At the HSE12s level, a nanosheet of TaMoSe4 [Pm, monoclinic] (2-layer slab) shows a density of states within about 0.2 eV of the Fermi level of 0.382 states/eV per atom. According to HISS+SOC, the (1 0 0) HfAuAg surface [P4/nmm, tetragonal] (6.9 Å thick) has a density of states within about 0.2 eV of the Fermi level of 0.472 states/eV per atom. At the PET-OMat-S (machine-learned potential) level, the (1 0 1) Mg5Pt3 surface [I4/mcm, tetragonal] (9.4 Å thick) shows a surface energy of 1.02 J/m². At the LDA level, Zr3AlN [Cmcm, orthorhombic] shows a density of states within about 0.4 eV of the Fermi level of 0.635 states/eV per atom. According to PET-OMAD-S (machine-learned potential), NbW4Mo [P3m1, trigonal] has a bulk modulus of 265 GPa. According to LDA, a neutral Ag-site vacancy (site 1 of 2) in Ag3TaSe2Te2 [Cmm2, orthorhombic] (supercell size: 32 atoms) has a calculated widest gap near the Fermi level of 1.249 eV and a calculated gap between filled and empty levels of 0.000 eV. At the PBEsol level, Mg2Cd2TeS3 [Cm, monoclinic] shows a mean electron mass of 0.17 electron masses. According to PBEsol, the (10-10) La3RhNi2Sn3 surface [P-62m, hexagonal] (12.8 Å thick) has a work function of 2.79 eV. At the r²SCAN level, the (1 1 0) Nb2CN surface [Cmc2_1, orthorhombic] (4.1 Å thick) shows a surface energy of 2.50 J/m². According to vdW-DF2, the (10-10) Li3LaAs2 surface [P-3m1, trigonal] (11.2 Å thick) (remark: doubtful: it includes the strain energy of another functional's geometry) has a surface energy of 1.06 J/m². At the rev-vdW-DF2 level, PdCu2In [P4/mmm] shows a density of states within about 0.4 eV of the Fermi level of 0.358 states/eV per atom. At the PET-OMat-S (machine-learned potential) level, a Zr dopant on a Hg site in β-HgS [F-43m, cubic] (1 of 16 replaced) shows a substitution energy of -2.78 eV. At the MGGAC level, the (0 1 0) AuAsTe4 surface [C2/m, monoclinic] (8.4 Å thick) shows a work function of 4.58 eV. At the r²SCAN level, the (1 1 0) MnFeAl2 surface [Cmcm, orthorhombic] (12.2 Å thick) (remark: doubtful) shows a net moment of 1.05 μB per atom. At the PBEsol level, a Cu dopant on a Fe site (next to 6 Fe, 2 Ni and 4 Pt) in Fe3Pt2Ni3 [P4mm, tetragonal] (1 of 12 replaced) shows a density of states within about 0.4 eV of the Fermi level of 1.018 states/eV per atom, a spin polarisation near the Fermi level of -37.88 %, a net spin moment of the cell of 41.14 μB and a largest spin moment on one atom of 2.893 μB. According to PBEsol, a Te dopant on a S site in chalcopyrite CuGaS2 [I-42d, tetragonal] (1 of 16 replaced) has a substitution energy of 1.24 eV.